We ran HSE06 on r2SCAN geometries on a Ga atom (bonded to 4 O; 3.67 Å from the defect) at an O vacancy (charge 0; the missing O was bonded to 3 Ga; nearest metals Ga at 1.5 Å, Ga at 1.7 Å, Ga at 2.4 Å, Ga at 3.1 Å and Ga at 3.4 Å) in amorphous Ga-Zn oxide (Ga:Zn = 5:1) (remark: such values missed their lab check; a learned potential made the glass) and found that its quadrupole coupling C_Q of ⁷¹Ga is 7.9 MHz.
We ran r2SCAN with semicore states on a Ga atom (bonded to 4 O at 1.80 to 1.88 Å) (the lower in coupling of 2 such) in amorphous In-Ga-O with In:Ga = 1:5 (quenched sample no. 7, free of defects) (remark: such values missed their lab check; a learned potential made the glass) and found that its quadrupole coupling C_Q of ⁷¹Ga is -21.9 MHz.
When a Ga atom (bonded to 5 O; 3.88 Å from the defect) at an O vacancy holding one H (charge +1; as H on metal; the missing O was bonded to 2 Ga and 1 Zn; nearest metals Ga at 1.7 Å, Zn at 1.8 Å, Ga at 3.0 Å, Zn at 3.3 Å and Ga at 3.5 Å) in amorphous Ga-Zn-O with Ga:Zn = 2:1 is calculated with LAK on r2SCAN geometries (remark: such values missed their lab check; a learned potential made the glass), the quadrupole coupling C_Q of ⁷¹Ga is -8.4 MHz.